DFT results

PBE0-D3(BJ)//ωB97X-D3(BJ) predicts that gaseous IrCl2(OH)⁻ (doublet, anion of: dichloro(hydroxo)iridium) has an electronic energy of the S = 3/2 state relative to the S = 1/2 state of 0.36 eV. B2GP-PLYP-D3(BJ)//ωB97X-D3(BJ) gives gaseous Mo(C6H6)(CO)2⁺ (doublet, cation of: (benzene)dicarbonylmolybdenum) an electronic energy of the S = 3/2 state relative to the S = 1/2 state of 0.47 eV. ωB97M-V//ωB97X-D3(BJ) predicts that gaseous ZrMeF⁻ (doublet, anion of: fluoro(methyl)zirconium) has an electronic energy of the S = 3/2 state relative to the S = 1/2 state of 0.45 eV. B2GP-PLYP-D3(BJ)//ωB97X-D3(BJ) predicts that gaseous MoCp2Me2⁻ (doublet, anion of: bis(cyclopentadienyl)dimethylmolybdenum) has an electronic energy of the S = 3/2 state relative to the S = 1/2 state of 0.48 eV. PBE0-D3(BJ)//ωB97X-D3(BJ) gives gaseous PtOF2⁺ (doublet, cation of: difluorooxoplatinum) an electronic energy of the S = 3/2 state relative to the S = 1/2 state of 0.47 eV. PBE0-D3(BJ)//ωB97X-D3(BJ) gives gaseous TaCl2(OMe)⁻ (doublet, anion of: dichloro(methoxo)tantalum) an electronic energy of the S = 3/2 state relative to the S = 1/2 state of 0.08 eV. PBE0-D3(BJ)//ωB97X-D3(BJ) predicts that gaseous Ir(NMe2)⁺ (doublet, cation of: (dimethylamido)iridium) (remark: a ground state's spin is unsure) has an electronic energy of the S = 3/2 state relative to the S = 1/2 state of 0.04 eV. ωB97M-V//ωB97X-D3(BJ) gives gaseous CoCp(C2H4)2⁺ (doublet, cation of: (cyclopentadienyl)bis(ethylene)cobalt) an electronic energy of the S = 3/2 state relative to the S = 1/2 state of 0.26 eV. r2SCAN-D4//ωB97X-D3(BJ) predicts that gaseous RuCl3Br⁺ (doublet, cation of: bromotrichlororuthenium) has an electronic energy of the S = 3/2 state relative to the S = 1/2 state of 0.16 eV. ωB97M-V//ωB97X-D3(BJ) predicts that gaseous Ru(C2H4)(CO)⁺ (doublet, cation of: carbonyl(ethylene)ruthenium) has an electronic energy of the S = 3/2 state relative to the S = 1/2 state of 0.25 eV. PBE0-D3(BJ)//ωB97X-D3(BJ) gives gaseous Ir(OMe)2 (name: dimethoxoiridium) (remark: a ground state's spin is unsure) an electronic energy of the S = 3/2 state relative to the S = 1/2 state of 0.18 eV. r2SCAN-D4//ωB97X-D3(BJ) predicts that gaseous TiF(OH)⁻ (doublet, anion of: fluoro(hydroxo)titanium) has an electronic energy of the S = 3/2 state relative to the S = 1/2 state of 0.14 eV.